DFT results

rev-vdW-DF2 gives MoOF3 on Mo(110) a ZPE change on adsorption of 0.04 eV, a q_Bader(ads) of -1.30 e, an adsorption-induced work function change at a coverage of one adsorbate per 1.12 nm² of 0.50 eV and a highest harmonic vibrational frequency of the adsorbate of 664 cm⁻¹.

rev-vdW-DF2 gives CO2 on Ru(10-15) a ZPE change on adsorption of -0.02 eV, a q_Bader(ads) of -0.96 e, an adsorption-induced work function change at a coverage of one adsorbate per 1.35 nm² of 0.17 eV and a highest harmonic vibrational frequency of the adsorbate of 1331 cm⁻¹.

rev-vdW-DF2 gives MoF5 adsorbed on the Si-terminated (112) surface of tetragonal MoSi2 a ZPE change on adsorption of 0.01 eV, a q_Bader(ads) of -1.83 e, an adsorption-induced work function change at a coverage of one adsorbate per 1.24 nm² of 0.75 eV and a highest harmonic vibrational frequency of the adsorbate of 633 cm⁻¹.